[r2SCAN] amorphous InGaZnO4 of low density (5.53 g/cm³), O atom (bonded to 2 In, 1 Ga and 1 Zn; 3.44 Å from the defect) at interstitial H (charge +1; as a hydroxyl; nearest metals Zn at 2.3 Å, Ga at 2.4 Å, Zn at 2.8 Å, Zn at 2.9 Å and Zn at 3.1 Å) (remark: such values missed their lab check; a learned potential made the glass): ¹⁷O quadrupolar coupling constant C_Q = -2.29 MHz, quadrupole asymmetry parameter η = 0.36